| Compound | Space group | Method | Result |
|---|---|---|---|
| hexagonal La15FeGe9 | P6_3mc, No. 186 | r²SCAN | saturation magnetization 0.020 T; spin polarization at the Fermi level 11 % |
| monoclinic Sr2CrMoO6 | P2_1/c, No. 14 | r2SCAN+U | saturation magnetization 0.19 T |
| rhombohedral Ba7In10 | R-3m, No. 166 | r²SCAN | saturation magnetization 0.011 T; spin polarization at the Fermi level 22 % |
| Zr3MnNi8 | R3m | r²SCAN | saturation magnetization 0.37 T; spin polarization at the Fermi level 5 % |
| Rb3NpCl7 | Cm | r2SCAN+rVV10 | saturation magnetization 0.096 T |
| monoclinic Ba3PaV2O9 | Cm, No. 8 | r2SCAN+U | saturation magnetization 0.17 T |
| Co4ZnSi3 | R3 | r²SCAN | saturation magnetization 0.29 T; spin polarization at the Fermi level -44 % |
| CaFe2Ti2(PO4)6 | R3 | r2SCAN+U | saturation magnetization 0.21 T |